First-principles data

VWRu (space group No. 129) | PET-OMat-S (machine-learned potential) | incompressibility: 240 GPa
LaAu4 (space group I4/mmm) | r2SCAN meta-GGA | incompressibility: 105 GPa
La2YScO6 (space group R3) | GGA-PBEsol | incompressibility: 130 GPa
FeRhSe2 (space group No. 115) | r2SCAN+D3(BJ) | incompressibility: 49 GPa